r²SCAN+rVV10 gives the reaction Ga-O + NH3 → Ga-NH2 + H-O of one molecule with one Ga-O bond in amorphous Ga2O3 (at one 2.01 Å bond picked as typical, with the attacked Ga bonded to 6 O, and the leaving O to 3 Ga at angles of 112° and 136° to the bond) (remark: not checked against measurements; a learned potential made the glass; other bonds change too; the search is unsure in glasses with a metal; includes a lasting rearrangement of the glass) an energy of the unreacted molecule adjacent to the bond vs. the isolated molecule and guest-free glass of 1.08 eV.

r²SCAN+rVV10 predicts that the reaction Si-O + HBr → Si-Br + H-O of one molecule with one Si-O bond in OSG (SiCOH) with one methyl group per three Si atoms (modeled as Si30C10O55H30) (at one 1.62 Å bond picked as typical, with the attacked Si bonded to 4 O, and the leaving O to 2 Si at an angle of 137° to the bond) (remark: not checked against measurements; the glass is a bond-switching model) has an energy of the unreacted molecule adjacent to the bond vs. the isolated molecule and guest-free glass of -0.01 eV.